Simulation summary

When Si3N4 (phase not stated) is measured, the mean surface energy is 1.8 J/m² (powder, clean, not oxidised). SevenNet-0+D3(BJ) (machine-learned potential) gives a (0001)-oriented surface of β-Si$_{3}$N$_{4}$ in P6$_{3}$/m, #176 (5.8 Å thick layer) a surface energy of 3.02 J/m².
r2SCAN+D3(BJ) gives a sheet of Ge2CO2 in I-4m2 (5 layers) an electron affinity (EA) of 5.91 eV.
revPBE+D3(BJ) predicts that the (11-20) surface of CdZnNBr in R3m (3.5 Å film) has an electron affinity (EA) of 3.72 eV.
PBEsol gives a neutral S monovacancy in Tl$_{3}$NbS$_{2}$Se$_{2}$ in Fmm2, #42 (32-atom simulation cell, with respect to the elemental phases) (remark: doubtful: it includes the strain energy of another functional's geometry) a formation enthalpy of 4.05 eV.
PBEsol predicts that Ag substituting for Ni in Hf2PtNiGe2 in P-4m2 (1 in 4) (remark: doubtful) has a M$_{tot}$ per cell of 0.018 Bohr magnetons and a largest single-site spin moment (m$_{max}$) of 0.002 Bohr magnetons.
PBE+D3(BJ) gives a P-on-Te substitution in 1T-TiTe$_{2}$ (1 of 18 replaced) a DOS near E$_{F}$ (about ±0.4 eV) of 0.457 states/eV per atom.
Measurements on the (110) surface of GaAs (F-43m) find a surface energy of 0.86 J/m² (zinc-blende, (110) face). rev-vdW-DF2 predicts that a (110)-oriented surface of zinc-blende GaAs in F$\bar{4}$3m, #216 (16.1 Å thick layer) (remark: doubtful: it includes the strain energy of another functional's geometry) has a surface energy of 0.74 J/m².
LAK gives an Al-on-Hf substitution (4-fold site) in Hf$_{3}$N$_{4}$ in I4$_{1}$/amd, #141 (1 of 12 replaced) (remark: doubtful: it includes the strain energy of another functional's geometry) a substitution energy E$_{sub}$ of 3.66 eV.